DFT results

## monoclinic copper(II) fluoride (P2_1/c)
r2SCAN results
mean on site force constant (Cu): 238 N/m
mean on site force constant (F): 123 N/m

## YAuO3 (P2_1/m)
r2SCAN results
mean on site force constant (Y): 217 N/m
mean on site force constant (Au): 457 N/m
mean on site force constant (O): 211 N/m

## LuTiO3Cl (C2/m)
r2SCAN results
mean on site force constant (Lu): 223 N/m
mean on site force constant (Ti): 360 N/m
mean on site force constant (O): 221 N/m
mean on site force constant (Cl): 72 N/m

## BaSr2S3 (Immm)
r2SCAN+rVV10 results
mean on site force constant (Ba): 90 N/m
mean on site force constant (Sr): 77 N/m
mean on site force constant (S): 74 N/m

## CsH2PO3 (cesium dihydrogen phosphite) (P2_1/c)
r2SCAN results
mean on site force constant (Cs): 33 N/m
mean on site force constant (H): 180 N/m
mean on site force constant (P): 991 N/m
mean on site force constant (O): 375 N/m

## BaSb2B4O12 (C2/c)
r2SCAN results
mean on site force constant (Ba): 67 N/m
mean on site force constant (Sb): 635 N/m
mean on site force constant (B): 637 N/m
mean on site force constant (O): 364 N/m

## Li2CoSiO4 (lithium cobalt silicate) (Pna2_1)
r2SCAN+U results
mean on site force constant (Li): 77 N/m
mean on site force constant (Co): 212 N/m
mean on site force constant (Si): 721 N/m
mean on site force constant (O): 287 N/m

## Mg4W2O9 (C2/c)
r2SCAN+U results
mean on site force constant (Mg): 164 N/m
mean on site force constant (W): 607 N/m
mean on site force constant (O): 229 N/m

## Y3HfN4 (Cmmm)
r2SCAN results
mean on site force constant (Y): 224 N/m
mean on site force constant (Hf): 208 N/m
mean on site force constant (N): 164 N/m

## anticotunnite cesium sulfide
r2SCAN+rVV10 results
mean on site force constant (Cs): 31 N/m
mean on site force constant (S): 41 N/m

## La3YFe4O12 (Pm)
r2SCAN+U results
mean on site force constant (La): 188 N/m
mean on site force constant (Y): 175 N/m
mean on site force constant (Fe): 246 N/m
mean on site force constant (O): 160 N/m

## Pb(SCN)2 (lead thiocyanate) (C2/c)
r2SCAN+rVV10 results
mean on site force constant (Pb): 56 N/m
mean on site force constant (C): 735 N/m
mean on site force constant (N): 563 N/m
mean on site force constant (S): 225 N/m

## EuBi2O4Br (P4/mmm)
r2SCAN results
mean on site force constant (Eu): 202 N/m
mean on site force constant (Bi): 200 N/m
mean on site force constant (O): 144 N/m
mean on site force constant (Br): 34 N/m

## Ba3Mn2IrO9 (R-3m)
r2SCAN+U results
mean on site force constant (Ba): 91 N/m
mean on site force constant (Mn): 351 N/m
mean on site force constant (Ir): 610 N/m
mean on site force constant (O): 168 N/m

## CuCoV4O12 (P1)
r2SCAN+U results
mean on site force constant (Cu): 155 N/m
mean on site force constant (Co): 164 N/m
mean on site force constant (V): 739 N/m
mean on site force constant (O): 249 N/m

## NaHoS2 (R-3m)
r2SCAN results
mean on site force constant (Na): 33 N/m
mean on site force constant (Ho): 144 N/m
mean on site force constant (S): 104 N/m